According to rev-vdW-DF2, Hf(cyclo[CCHCHCHCH])(N(CH3)2)3 adsorbed on Si-terminated HfSi(210) (axes b < c < a) (remark: an adsorbate's ring lies on the surface, and has nearly left its metal) has an adsorbate net charge from Bader charge analysis of -1.12 e, an adsorption-induced work function change at a coverage of one adsorbate per 2.14 nm² of -0.73 eV and a highest adsorbate normal-mode frequency (harmonic approximation) of 3144 1/cm.
According to r²SCAN+rVV10, BCl3 adsorbed on fluorinated α-Al2O3(1-102), with 8.2 terminal F and 8.2 bridging F per nm² (coverage 0.82 per nm², intact) (remark: the surface is metastable, as it has a lower form; a bond of the surface opens) has a Q_Bader(adsorbate), net of 0.08 e and a vacuum level shift upon adsorption of -1.97 eV.
According to rev-vdW-DF2, BH2 on F-precovered Rh(111) (11.9 F/nm²) (cell cross-section 1.01 nm^2) has an adsorbate net charge from Bader charge analysis of 0.36 e, a ΔWF on adsorption of -0.26 eV and a highest adsorbate normal-mode frequency (harmonic approximation) of 2581 1/cm.
At the rev-vdW-DF2 level, CHOH adsorbed at Ru(0001) with 3.1 nm⁻² of pre-adsorbed Me-amd (1.59 nm² cell, Me-amd: N,N'-dimethylacetamidinate) (remark: an adsorbed state may be short-lived) shows an adsorbate net charge from Bader charge analysis of -0.46 e, a ΔWF on adsorption of -0.03 eV and a highest adsorbate normal-mode frequency (harmonic approximation) of 2831 1/cm.